Calculated properties

Task: estimate the GGA-PBEsol result for the band of the rock of SiH3 bonded to C (mixed with the motion of the slab's own bonds; the lower in wavenumber of 2 such; one mode per cell) at the reacting site after the step SiH4(g) → SiH3* + H* (at two bonded surface atoms (bare Si and bare C)) on otherwise H-terminated 4H-SiC(11-20) (simulation cell of 1.1 nm²) (remark: not checked against measurements; the product may have lower forms; less sure, as it couples to atoms that were held; rough, from few k-points).
Answer: infrared intensity (per cell, summed over both in-plane directions) 43 km/mol

Task: estimate the r2SCAN+rVV10 result for the band of the Si-H stretch of SiH bonded to three Si (one mode per cell) at the reacting site before the step Si-H* + Si(nPr)(OMe)3 → Si-Si(nPr)(OMe)2* + MeOH on H–Si(100)(2×1) with one Si–H bond per dimer atom (simulation cell of 1.2 nm²) (remark: not checked against measurements; this method's intensities are noisy on Si and Ge, and weak ones by twofold or more).
Answer: infrared intensity (per cell, field normal to the surface) 17 km/mol

Task: estimate the rev-vdW-DF2 result for the band of the C-C stretch of CH bonded to two C and Hf (the higher in wavenumber of 2 such; 2 modes per cell) at the reacting site before the step O-H* + O-Hf(C5H5)(NMe2)2* → (O)2Hf(C5H5)(NMe2)* + HNMe2 (earlier: HfCp(NMe2)3 binds at O-H and loses NMe2 as HNMe2) on OH-terminated amorphous SiO<sub>2</sub> (4.1 OH nm⁻²) (simulation cell of 1.5 nm²) (remark: not checked against measurements; one small patch, and a learned potential made the glass).
Answer: infrared intensity (per cell, field normal to the surface) 0.0 km/mol

Task: estimate the r2SCAN+rVV10 result for the band of the scissor of CH2 bonded to C and three Ru (one mode per cell) at the reacting site before the step Et* + H* → C2H6 (earlier: C2H6 dissociates at a bond to H) on bare Ru(0001) (1.0 nm² cell) (remark: not checked against measurements).
Answer: infrared intensity (per cell, field normal to the surface) 0.1 km/mol

Q: What does r2SCAN+rVV10 give for the band of the O-H stretch of hydrogen-bonded OH bonded to three Al (one mode per cell) on amorphous Al2O3 with 7.2 OH per nm² (1.1 nm² cell) (remark: not checked against measurements; one small patch, and a learned potential made the glass)?
A: The infrared intensity (per cell, field normal to the surface) is 3.8 km/mol.

Task: estimate the GGA-PBEsol result for the band of the O-H stretch of hydrogen-bonded OH bonded to two Hf (3 modes per cell) at the reacting site before the step O-H* + HfCl4 → O-HfCl3* + HCl on hydroxylated monoclinic HfO<sub>2</sub>(001) slab carrying 7.6 bridging OH groups per square nanometer (simulation cell of 1.1 nm²) (remark: not checked against measurements; rough, from few k-points).
Answer: infrared intensity (per cell, summed over both in-plane directions) 4000 km/mol

Task: estimate the rev-vdW-DF2 result for the band of the bend of SiH bonded to Ge and two Si (2 modes per cell) at the reacting site after the step SiH2Cl2(g) → SiHCl2* + H* (at the two atoms of one dimer (bare Si and bare Si)) on clean Si0.75Ge0.25(001)-2×1 (simulation cell of 2.4 nm²) (remark: not checked against measurements; the product may have lower forms).
Answer: infrared intensity (per cell, field normal to the surface) 0.6 km/mol

Q: What does r2SCAN+rVV10 give for the band of the symmetric N-H stretch of hydrogen-bonded NH2 bonded to two Si (one mode per cell) at the reacting site after the step N-MoCl4* + NH3 → N-MoCl3(NH2)* + HCl (earlier: MoCl5 binds at N-H and loses Cl as HCl; one surface proton had also moved) on (0001) surface of β-Si<sub>3</sub>N<sub>4</sub> bearing 6.0 NH<sub>2</sub> and 6.0 NH per square nanometer (simulation cell of 1.5 nm²) (remark: not checked against measurements; the product may have lower forms)?
A: The infrared intensity (per cell, field normal to the surface) is 200 km/mol.

Q: What does GGA-PBEsol give for the band of the bend of NH bonded to three Al (the higher in wavenumber of 2 such; one mode per cell) at the reacting site before the step N-H* + MoO2Cl2 → N-MoO2Cl* + HCl on AlN(10-10) with 1 ML NH<sub>2</sub> atop surface Al and 1 ML H atop surface N (one per site) (simulation cell of 0.9 nm²) (remark: not checked against measurements)?
A: The infrared intensity (per cell, field normal to the surface) is 0.0 km/mol.

Task: estimate the GGA-PBEsol result for the band of the in-plane vibration of H bonded to three Mo (mixed with the up-and-down vibration of H bonded to three Mo; the higher in wavenumber of 2 such; one mode per cell) at the reacting site before the step Br* + H* → HBr (earlier: HBr dissociates at a bond to H) on clean Mo(110) (simulation cell of 1.1 nm²) (remark: not checked against measurements).
Answer: infrared intensity (per cell, field normal to the surface) 0.4 km/mol

Q: What does GGA-PBEsol give for the band of the bend of OH bonded to Ge (3 modes per cell) at the reacting site before the step O-H* + MoO2Cl2 → O-MoO2Cl* + HCl on dimerized Ge(100)-(2×1) slab with one Ge–OH and one Ge–H bond per dimer (all Ge–OH on the same side of the row) (simulation cell of 1.3 nm²) (remark: not checked against measurements)?
A: The infrared intensity (per cell, field normal to the surface) is 100 km/mol.